RbKTl2I4 in P2/m
functional: r²SCAN+rVV10
⟨V_Bader⟩(Rb): 29.6 Å^3
⟨V_Bader⟩(K): 23.4 Å^3
⟨V_Bader⟩(Tl): 34.5 Å^3
⟨V_Bader⟩(I): 57.4 Å^3

PdC₁₀N₂H₈I₂Cl₂ in P1̄, #2
functional: r²SCAN+rVV10
⟨V_Bader⟩(N): 11.8 Å^3
⟨V_Bader⟩(H): 5.6 Å^3
⟨V_Bader⟩(Pd): 17.9 Å^3
⟨V_Bader⟩(C): 10.5 Å^3
⟨V_Bader⟩(I): 41.0 Å^3
⟨V_Bader⟩(Cl): 30.4 Å^3

La₂MgRh₄As₃ in P4̄m2, #115
functional: DFT (r2SCAN)
⟨V_Bader⟩(La): 20.7 Å^3
⟨V_Bader⟩(Mg): 5.9 Å^3
⟨V_Bader⟩(Rh): 20.4 Å^3
⟨V_Bader⟩(As): 19.2 Å^3

Co₂NiIr in I4̄m2, #119
functional: DFT (r2SCAN)
⟨V_Bader⟩(Co): 10.1 Å^3
⟨V_Bader⟩(Ni): 10.4 Å^3
⟨V_Bader⟩(Ir): 16.7 Å^3

ordered PuI₀.₅Cl₁.₅ in C2/m, #12
functional: r²SCAN+U
⟨V_Bader⟩(Pu): 25.1 Å^3
⟨V_Bader⟩(I): 49.1 Å^3
⟨V_Bader⟩(Cl): 32.7 Å^3

ZrRh₂ in C2/m, #12
functional: DFT (r2SCAN)
⟨V_Bader⟩(Zr): 12.4 Å^3
⟨V_Bader⟩(Rh): 17.9 Å^3

AuI in Cmme, #67
functional: r²SCAN+rVV10
⟨V_Bader⟩(Au): 24.0 Å^3
⟨V_Bader⟩(I): 40.3 Å^3

C₁₅H₁₆Cl₂N₂Pd in P1̄, #2
functional: r²SCAN+rVV10
⟨V_Bader⟩(N): 10.6 Å^3
⟨V_Bader⟩(H): 6.5 Å^3
⟨V_Bader⟩(Pd): 18.3 Å^3
⟨V_Bader⟩(C): 10.7 Å^3
⟨V_Bader⟩(Cl): 31.3 Å^3

Ca₃PdCu₈ in R3m, #160
functional: DFT (r2SCAN)
⟨V_Bader⟩(Ca): 12.8 Å^3
⟨V_Bader⟩(Pd): 21.0 Å^3
⟨V_Bader⟩(Cu): 16.1 Å^3

MgTaN₂ in I4₁/amd, #141
functional: DFT (r2SCAN)
⟨V_Bader⟩(Mg): 4.3 Å^3
⟨V_Bader⟩(Ta): 10.5 Å^3
⟨V_Bader⟩(N): 12.9 Å^3

La₈RhAg₂ in C2/m, #12
functional: DFT (r2SCAN)
⟨V_Bader⟩(La): 29.6 Å^3
⟨V_Bader⟩(Rh): 33.8 Å^3
⟨V_Bader⟩(Ag): 34.5 Å^3

MgHfCoRh in F-43m
functional: DFT (r2SCAN)
⟨V_Bader⟩(Mg): 5.2 Å^3
⟨V_Bader⟩(Hf): 13.7 Å^3
⟨V_Bader⟩(Co): 18.0 Å^3
⟨V_Bader⟩(Rh): 24.3 Å^3

IrPdSb₆ in C2/m, #12
functional: r²SCAN+rVV10
⟨V_Bader⟩(Ir): 22.9 Å^3
⟨V_Bader⟩(Pd): 20.1 Å^3
⟨V_Bader⟩(Sb): 26.9 Å^3

Ho₂S₃ in Pnma, #62
functional: DFT (r2SCAN)
⟨V_Bader⟩(Ho): 14.9 Å^3
⟨V_Bader⟩(S): 25.3 Å^3

KSc(SeO₃)₂ in P6₃mc, #186
functional: DFT (r2SCAN)
⟨V_Bader⟩(K): 20.0 Å^3
⟨V_Bader⟩(Sc): 8.3 Å^3
⟨V_Bader⟩(Se): 15.2 Å^3
⟨V_Bader⟩(O): 16.0 Å^3

Ba2InSn2 in C2/m
functional: DFT (r2SCAN)
⟨V_Bader⟩(Ba): 31.6 Å^3
⟨V_Bader⟩(In): 31.2 Å^3
⟨V_Bader⟩(Sn): 42.8 Å^3

Na3Ce2USe6 in C2/m
functional: r²SCAN+rVV10
⟨V_Bader⟩(Na): 9.7 Å^3
⟨V_Bader⟩(Ce): 21.2 Å^3
⟨V_Bader⟩(U): 22.4 Å^3
⟨V_Bader⟩(Se): 38.6 Å^3

LaScO₃ in P6₃/mmc, #194
functional: DFT (r2SCAN)
⟨V_Bader⟩(La): 17.9 Å^3
⟨V_Bader⟩(Sc): 9.8 Å^3
⟨V_Bader⟩(O): 15.9 Å^3

Tl₂MnSiS₄ in C2/c, #15
functional: r²SCAN+rVV10
⟨V_Bader⟩(Tl): 29.9 Å^3
⟨V_Bader⟩(Mn): 13.7 Å^3
⟨V_Bader⟩(Si): 5.5 Å^3
⟨V_Bader⟩(S): 30.3 Å^3

La₃Co₂Ge₃ in Cmcm, #63
functional: DFT (r2SCAN)
⟨V_Bader⟩(La): 24.1 Å^3
⟨V_Bader⟩(Co): 16.6 Å^3
⟨V_Bader⟩(Ge): 25.2 Å^3

Ca₄Ge₅Si₂ in P2/m, #10
functional: DFT (r2SCAN)
⟨V_Bader⟩(Ca): 14.4 Å^3
⟨V_Bader⟩(Ge): 27.8 Å^3
⟨V_Bader⟩(Si): 24.4 Å^3

Tl₂CaPaS₄ in P2/m, #10
functional: r²SCAN+rVV10
⟨V_Bader⟩(Tl): 30.0 Å^3
⟨V_Bader⟩(Ca): 13.3 Å^3
⟨V_Bader⟩(Pa): 20.1 Å^3
⟨V_Bader⟩(S): 29.5 Å^3

Mn3Fe2Nb(PO4)6 in P1
functional: r²SCAN+U
⟨V_Bader⟩(Mn): 7.9 Å^3
⟨V_Bader⟩(Fe): 11.8 Å^3
⟨V_Bader⟩(Nb): 8.9 Å^3
⟨V_Bader⟩(P): 2.8 Å^3
⟨V_Bader⟩(O): 15.4 Å^3

Ba₃SrGa in P4₂/mnm, #136
functional: DFT (r2SCAN)
⟨V_Bader⟩(Ba): 50.6 Å^3
⟨V_Bader⟩(Sr): 55.1 Å^3
⟨V_Bader⟩(Ga): 46.0 Å^3